DFT results

the reaction Ru(chd)(CO)3* → Ru(chd)(CO)2* + CO* on Ru(10-15) precovered with 5.9 O per nm² (1.69 nm² cell, chd: 1,3-cyclohexadiene) was studied in optB88-vdW//rev-vdW-DF2 (remark: the same calculation in rev-vdW-DF2 missed its lab check on clean surfaces' barriers; a ligand is bound by another atom than usual; the layer rearranges into a higher form than its reference, and a lower one may exist; an adsorbed state may be short-lived; the search may have missed a lower arrangement of the layer), where its forward barrier E_a,fwd, referenced to the adsorbed reactant equals 0.06 eV.

AlI3* → AlI2* + I* on the Al-terminated Al3Ti(110) surface with 8.6 CH3/nm² preadsorbed (surface cell area 1.4 nm²) was studied in RPBE//rev-vdW-DF2 (remark: the layer has a lower arrangement that the search missed; the layer is metastable; only an estimate, as no saddle converged; the reactant is unbound in this method, so this means little), where its forward barrier E_a,fwd, referenced to the adsorbed reactant equals 4.18 eV.

Within rev-vdW-DF2, H–N bond scission of NH* to H* + N* over the Al/Ru termination of RuAl(110) (remark: this method missed its lab check) is found to have a forward barrier E_a,fwd, referenced to the adsorbed reactant of 1.23 eV.

SiH2I2* → SiHI2* + H* on Si-terminated IrSi(011) (b < a < c) with 19.1 Ir nm⁻² preadsorbed (surface cell area 1.57 nm²) was studied in optB88-vdW//rev-vdW-DF2 (remark: the same calculation in rev-vdW-DF2 missed its lab check on clean surfaces' barriers; it may split as it lands; the saddle has no imaginary mode on a rigid slab; the surface itself rearranges), where its forward barrier E_a,fwd, referenced to the adsorbed reactant equals 0.27 eV.

the reaction TiCpCl2* → TiCl2* + (Cp)* on Si-terminated TiSi(210) (axes b < c < a) was studied in RPBE//rev-vdW-DF2 (remark: DFT didn't follow the whole path), where its forward barrier E_a,fwd, referenced to the adsorbed reactant equals 1.11 eV.

the surface reaction CH2CHCH_ads → CHCHCH_ads + H_ads on C54-type TiSi2(131) terminated by both Si and Ti atoms (axis convention a < b < c) was studied in r2SCAN+rVV10//rev-vdW-DF2 (remark: the same calculation in rev-vdW-DF2 missed its lab check), where its forward barrier E_a,fwd, referenced to the adsorbed reactant equals 0.68 eV.

the reaction SiClCH3* → CH3* + SiCl* on Mo/Si-terminated tetragonal MoSi2(110) was studied in RPBE//rev-vdW-DF2, where its forward barrier E_a,fwd, referenced to the adsorbed reactant equals 0.98 eV.

Within RPBE//rev-vdW-DF2, the elementary step BH2OC(CH3)(CHC(CH3)(O))(ads) → acac(ads) + BH2(ads) on the Ir(100) surface (acac: acetylacetonate) (remark: a bond is so stretched that an adsorbate may be little more than its pieces; a lower, chelated state may have been missed; the barrier may be far too high, as the path may not begin at the reactant's lowest pose; a reactant or product has no intact minimum; further bonds break past the saddle) is found to have a forward barrier E_a,fwd, referenced to the adsorbed reactant of 1.19 eV.

the reaction Rh(cod)(Cp)* → Rh(cyclo[CH2CH2CHCHCH2CHCHCH])(Cp)* + H* on Rh(211) precovered with 7.9 NH per nm² (1.78 nm² cell, cod: 1,5-cyclooctadiene) was studied in RPBE//rev-vdW-DF2 (remark: the reactant is unbound in this method, so this means little), where its forward barrier E_a,fwd, referenced to the adsorbed reactant equals 1.59 eV.

the surface reaction Al(CH3)F_ads → AlF_ads + CH3_ads on NiAl(100), Al termination was studied in rev-vdW-DF2 (remark: this method missed its lab check), where its forward barrier E_a,fwd, referenced to the adsorbed reactant equals 0.52 eV.

the reaction CH3CH2CH2CH2* → CH3CH2CH2CH* + H* on Al-terminated Ni2Al3(10-11) was studied in RPBE//rev-vdW-DF2, where its forward barrier E_a,fwd, referenced to the adsorbed reactant equals 1.35 eV.

the reaction Hf(HCl)CpNCl* → HfCpNCl* + HCl* on Hf/N-terminated HfN(100) was studied in rev-vdW-DF2 (remark: this method missed its lab check; an earlier saddle may be higher; a reactant or product has no intact minimum), where its forward barrier E_a,fwd, referenced to the adsorbed reactant equals 0.25 eV.

the surface reaction SiHCH3(a) → CH3(a) + SiH(a) on NiSi(010) terminated by both Ni and Si atoms (cell with b < a < c) was studied in r2SCAN+rVV10//rev-vdW-DF2 (remark: the same calculation in rev-vdW-DF2 missed its lab check), where its forward barrier E_a,fwd, referenced to the adsorbed reactant equals 0.89 eV.

the dissociation of adsorbed MoOF4 into adsorbed MoOF3 and F on C2H5-precovered Mo(110) (3.6 C2H5 per nm²) (surface cell area 1.12 nm²) was studied in optB88-vdW//rev-vdW-DF2 (remark: the same calculation in rev-vdW-DF2 missed its lab check on clean surfaces' barriers; the layer rearranges into a higher form than its reference, and a lower one may exist; it may split as it lands; the barrier may be too high, as the path starts above the reactants' lowest state), where its forward barrier E_a,fwd, referenced to the adsorbed reactant equals 0.55 eV.

Within r2SCAN+rVV10//rev-vdW-DF2, the reaction Al(N(CH3)2)3* → Al(N(CH3)2)2* + N(CH3)2* on Al-terminated θ-CuAl2(001) precovered with 8.2 Cl per nm² (surface cell area 1.83 nm²) (remark: the same calculation in rev-vdW-DF2 missed its lab check on clean surfaces' barriers; the surface itself rearranges; the layer rearranges into a higher form than its reference, and a lower one may exist; getting through the layer probably has a higher barrier; only an estimate, as no saddle converged) is found to have a forward barrier E_a,fwd, referenced to the adsorbed reactant of 1.22 eV and a transition-state energy referenced to the vapor-phase reactant of 0.51 eV.

the reaction Co(acac)3* → Co(CH3C(O)CC(CH3)O)(acac)2* + H* on Co/Si-terminated CoSi2(110) (acac: acetylacetonate) was studied in rev-vdW-DF2 (remark: this method missed its lab check), where its forward barrier E_a,fwd, referenced to the adsorbed reactant equals 0.71 eV and its transition-state energy referenced to the vapor-phase reactant equals -1.24 eV.

the formation of SiH3SiH2SiH2* and H* from Si3H8* on the Co/Si-terminated CoSi(100) slab with CH2CHCH2 preadsorbed at a surface density of 3.4 nm⁻² (surface cell area 1.17 nm²) was studied in optB88-vdW//rev-vdW-DF2 (remark: the same calculation in rev-vdW-DF2 missed its lab check on clean surfaces' barriers; the layer rearranges into a higher form than its reference, and a lower one may exist; it may split as it lands; the top lies below the separated reactants or products), where its forward barrier E_a,fwd, referenced to the adsorbed reactant equals 0.08 eV.

SiH3N(CH3)2(a) → SiH2N(CH3)2(a) + H(a) on Si-terminated t-WSi2(112) predosed to a coverage of 6.4 Br atoms/nm² (surface cell area 1.24 nm²) was studied in optB88-vdW//rev-vdW-DF2 (remark: the same calculation in rev-vdW-DF2 missed its lab check on clean surfaces' barriers; the surface itself rearranges; the layer has a lower arrangement that the search missed; the layer rearranges into a higher form than its reference, and a lower one may exist; DFT didn't follow the whole path), where its forward barrier E_a,fwd, referenced to the adsorbed reactant equals 1.20 eV.

the reaction cyclo[C(CH3)(SiH3)CHCHCHCH]* → cyclo[C(CH3)(SiH2)CHCHCHCH]* + H* on Si-terminated HfSi(210) (axes b < c < a) was studied in optB88-vdW//rev-vdW-DF2 (remark: the same calculation in rev-vdW-DF2 missed its lab check), where its forward barrier E_a,fwd, referenced to the adsorbed reactant equals 0.26 eV and its transition-state energy referenced to the vapor-phase reactant equals -1.67 eV.

Within r2SCAN+rVV10//rev-vdW-DF2, the dissociation step *Zn(C2H5)2 → *Zn(C2H5) + *C2H5 on the (110) facet of W (remark: the same calculation in rev-vdW-DF2 missed its lab check; it probably has a faster way to split) is found to have a forward barrier E_a,fwd, referenced to the adsorbed reactant of 0.07 eV and a transition-state energy referenced to the vapor-phase reactant of -2.16 eV.

Within optB88-vdW//rev-vdW-DF2, the reaction AlBrCl* → AlCl* + Br* on Al-terminated D023-ZrAl3(110) (remark: the same calculation in rev-vdW-DF2 missed its lab check) is found to have a forward barrier E_a,fwd, referenced to the adsorbed reactant of 0.21 eV.